DFT results

## TaPt2SSe5 in P3m1, +1.6% biaxial strain in the (0001) plane, other dimensions held
SCAN results
near-Fermi-level density of states (DOS, window half-width ≈ 0.2 eV): 0.251 states/eV per atom